Simulation summary

## Ti2Rh3Ir3 [Pm]
r2SCAN results
colour parameter L*: 83
CIELAB red-green coordinate a*: 0.00
b* (CIELAB color): -4
chroma (C*ab): 4

## HfTi3Sb2 [I4mm]
r2SCAN results
colour parameter L*: 74
CIELAB red-green coordinate a*: 1
b* (CIELAB color): 7
chroma (C*ab): 7

## SrNi2P2 [I4/mmm]
r2SCAN results
colour parameter L*: 70
CIELAB red-green coordinate a*: 8
b* (CIELAB color): 14
chroma (C*ab): 16

## YPd2Zn3 [P6/mmm]
r2SCAN results
colour parameter L*: 83
CIELAB red-green coordinate a*: 1
b* (CIELAB color): 23
chroma (C*ab): 23

## WB2 [R-3m]
r2SCAN results
colour parameter L*: 73
CIELAB red-green coordinate a*: 5
b* (CIELAB color): 0.00
chroma (C*ab): 5

## Ni8Sn2Sb [Immm]
r2SCAN results
colour parameter L*: 80
CIELAB red-green coordinate a*: 1
b* (CIELAB color): 13
chroma (C*ab): 13

## CaRhAs [P-62m]
r2SCAN results
colour parameter L*: 70
CIELAB red-green coordinate a*: 4
b* (CIELAB color): 5
chroma (C*ab): 6

## Sc2ZrIr3 [P4/mmm]
r2SCAN results
colour parameter L*: 76
CIELAB red-green coordinate a*: 3
b* (CIELAB color): 12
chroma (C*ab): 12

## Sc4BiPTe2 [P2/m]
r2SCAN results
colour parameter L*: 65
CIELAB red-green coordinate a*: 2
b* (CIELAB color): -2
chroma (C*ab): 3

## La2Mg3Ag2 [C2/m]
r2SCAN results
colour parameter L*: 84
CIELAB red-green coordinate a*: 0.00
b* (CIELAB color): 4
chroma (C*ab): 4

## NbFeNiRh [Pmmm]
r2SCAN results
colour parameter L*: 84
CIELAB red-green coordinate a*: 2
b* (CIELAB color): -1
chroma (C*ab): 2

## MgZrNiPt [F-43m]
r2SCAN results
colour parameter L*: 70
CIELAB red-green coordinate a*: 3
b* (CIELAB color): -5
chroma (C*ab): 6